NbPd3(001) [I4/mmm] with a tantalum disulfide (0001) [P63/mmc] overlayer
functional: r2SCAN+rVV10
interfacial work of separation: 2.50 J/m^2
closest atomic contact across the interface: 2.37 angstrom
interfacial contact potential: 1.26 eV

CdZnTe2(100) [P-4m2] [zincblende (110)] with a tin telluride (110) [Fm-3m] overlayer
functional: r2SCAN+rVV10
interfacial work of separation: 0.61 J/m^2
closest atomic contact across the interface: 2.89 angstrom
interfacial dipole energy: -0.05 eV

SrAs(10-10) [P-62m] with a tantalum diantimonide (001) [C2/m] overlayer
functional: r2SCAN+rVV10
remark: this method failed a lab check: work of separation
interfacial work of separation: 1.73 J/m^2

copper(001)/yttrium oxyfluoride (0001) stack
functional: r2SCAN+rVV10
remark: this method failed a lab check: a work of adhesion's change between two substrates
interfacial work of separation: 0.49 J/m^2
min(W_sep, 2γ_metal): 0.49 J/m^2
equilibrium contact angle: 139 °